Computed values

Crystal  Space group  Functional  Remark  Density of states within about 0.2 eV of the Fermi level [states/eV per atom]
tetragonal BaNi₂P₄  -  HSE06  -  0.283
Hf1 Ir1 Rh2  #123  r2SCAN  doubtful: the average over energy may be far from the value at the Fermi level itself, and can even change the other way  0.777